DFT results

With DFT-r2SCAN, we obtain for the (11-20) surface of BaNi3 [R-3m] (4.1 Å film) a total magnetic moment per atom of 0.5 Bohr magnetons per atom.

With DFT-r2SCAN, we obtain for TeSeO4 [C222_1] an ω_max(Γ) of the simulation cell of 816.9 cm^-1.

Calculations on Sn3Ge4 [C2/m] with DFT-PBEsol yield a lowest zone-centre optic mode frequency (negative when imaginary) of 43.86 cm^-1.

Calculations on chlorine incorporated on the tellurium sublattice (site 2 of 2) in RhPd3Te6 [R3] (1 out of 18) with MS-PBEl yield a near-Fermi-level density of states (DOS, window half-width ≈ 0.4 eV) of 0.499 states/eV per atom.

With DFT-PBEsol, we obtain for Mg14MnBi [P-6m2] a near-Fermi-level density of states (DOS, window half-width ≈ 0.4 eV) of 0.493 states/eV per atom, a spin polarization around the Fermi energy of -17.15 % and a maximum local spin moment of 3.744 μB.

With DFT-HSE06, we obtain for Al substituting for Mg in MgAgCl3 [P-31m] (1 in 6) (remark: doubtful: it includes the strain energy of another functional's geometry) a substitution energy of 3.2 eV.

Calculations on a neutral In vacancy (12-fold site) in CaPdIn5 [P4/mmm] (28-atom cell, from the pure elements) with rMS-RPBEl (remark: doubtful: it includes the strain energy of another functional's geometry) yield a formation energy of 0.9 eV.

With SevenNet-0 (machine-learned potential), we obtain for MnFe4Pt4Ni [P4mm] (remark: not the ground state) a C44 of 87.10 GPa and a Poisson's ratio (Voigt–Reuss–Hill average) of 0.289.